DFT results

## tetragonal B₂AsN (P4̄m2), +0.5% biaxial strain in the (001) plane
MACE-MPA-0 (machine-learned potential) results
remark: doubtful: it relaxed to a cell whose proportions differ from the given one's by over 8%
energy relative to the unstrained cell: 0.351 meV/atom
mean in-plane stress, positive in tension: 1.189 GPa

## tetragonal V₂Si (I4/mcm)
r2SCAN+SOC results
density of states within about 0.2 eV of the Fermi level: 1.016 states/eV per atom

## SrSnAs (P21/m)
r2SCAN results
volume: 29.4 Å³/atom

## rhombohedral MgTaN₂ (R3̄m)
PET-OMat-S (machine-learned potential) results
remark: without LO-TO splitting
top optical phonon: 651 cm-1

## rhombohedral BaNiSn₂ (R3̄m)
PBEsol results
resistivity times mean free path, ρλ (mean over directions): 18.99 10⁻¹⁶ Ω m²
resistivity times mean free path, ρλ (in the basal plane): 15.57 10⁻¹⁶ Ω m²
resistivity times mean free path, ρλ (along c): 33.85 10⁻¹⁶ Ω m²
Poisson's ratio (Hill average): 0.270
longitudinal speed of sound in a polycrystal: 3.799 km/s
transverse speed of sound in a polycrystal: 2.133 km/s

## tetragonal ordered Cd₀.₇₅Zn₀.₂₅Se (P4̄m2)
GW (G0W0 from PBEsol) results
calculated band gap: 1.31 eV

## Ba2LuO3F (P4/nmm)
SOGGA results
energy of formation: -3.24 eV/atom

## orthorhombic Ru₂PtNi (Cmmm)
LAK results
volume: 13.9 Å³/atom

## monoclinic Hf₂SnS₄Se₂ (Cm)
r2SCAN-L results
remark: doubtful: it includes the strain energy of another functional's geometry
energy of formation: -1.25 eV/atom

## rhombohedral KLi₂P (R3̄m)
PET-OMat-S (machine-learned potential) results
lowest optical phonon at the zone centre (negative if imaginary): 59.17 cm⁻¹

## orthorhombic ordered Sc₀.₅Ga₀.₅YN₂ (Cmmm)
HLE17 results
hole mass (harmonic mean over directions): 0.405 m_e

## orthorhombic Ga₃AlAsBi₃ (Pmm2)
PBEsol results
volume: 29.2 Å³/atom

## Hf2GeAs3 (P-4m2)
N12-SX results
density of states within about 0.2 eV of the Fermi level: 0.224 states/eV per atom

## tetragonal Al₂Te₃ (I4₁md)
LDA results
volume: 33.6 Å³/atom

## tetragonal TiVGe (P4/nmm)
PBEsol results
lattice constant a: 3.543 Å
lattice constant c: 6.998 Å
density: 6.482 g/cm³
mean distance to the nearest neighbour: 2.555 Å
mean distance from V to its 8 nearest neighbours: 2.534 Å

## orthorhombic Ru₂PdPtO₈ (Immm)
SevenNet-0 (machine-learned potential) results
elastic Debye temperature: 390.7 K

## orthorhombic Hf₂NbIrO₈ (Cmm2)
PBEsol results
lowest optical phonon at the zone centre (negative if imaginary): 59.39 cm⁻¹

## Ba2CrSbO6 (Fm-3m), +1.5% biaxial strain in the (111) plane
TASK results
largest spin moment on one atom: 2.868 μB

## orthorhombic Co₄CuAgAl₂ (Cmmm), +4.5% biaxial strain in the (001) plane
r2SCAN results
lattice constant a: 5.506 Å
lattice constant c: 5.170 Å
density: 7.155 g/cm³
mean distance to the nearest neighbour: 2.538 Å
longest distance from Al to its first shell of neighbours: 2.753 Å
strain normal to the (001) plane: -2.950 %

## triclinic ZnCd₂Al₂Te₆ (P1)
HISS results
calculated band gap: 2.57 eV

## orthorhombic FrCs₃Br₄ (Cmmm)
r2SCAN results
volume: 49.8 Å³/atom

## tetragonal AgCu₂Al (I4/mmm)
EAM (force field) results
volume: 14.8 Å³/atom

## rhombohedral CdGa₄Bi₄O (R3m)
HSE06 results
energy of formation: -0.18 eV/atom

## monoclinic ScNbO₄ (C2/m)
PBEsol results
remark: without LO-TO splitting
top optical phonon: 850 cm-1

## tetragonal NaBiOTe (P4/nmm)
r2SCAN+D4 results
calculated band gap: 0.49 eV

## monoclinic YIn₂GaN₄ (Pm)
PBEsol results
remark: without LO-TO splitting
top optical phonon: 632 cm-1

## tetragonal CoAl (P4/mmm)
LDA results
volume: 11.0 Å³/atom

## rhombohedral ordered ScSi₀.₅Ge₀.₅Se₃ (R3), -1.5% biaxial strain in the (0001) plane
r2SCAN+D3(BJ) results
lowest optical phonon at the zone centre (negative if imaginary): 82.00 cm⁻¹

## monoclinic MgPb₃Sn₂Te₆ (C2/m), at 4 GPa
HSE06 results
volume: 30.0 Å³/atom

## In3Ga3AlAs7 (R3m)
HISS results
calculated smallest direct gap: 0.969 eV

## orthorhombic PF₃ (Ama2), at 0.5 GPa
r2SCAN+D3(BJ) results
remark: without LO-TO splitting
top optical phonon: 844 cm-1

## tetragonal Cs₂TlVSe₄ (I4̄2m), -2.25% uniaxial strain along [110]
PBEsol results
energy relative to the unstrained cell: 0.066 meV/atom
uniaxial stress, positive in tension: -0.029 GPa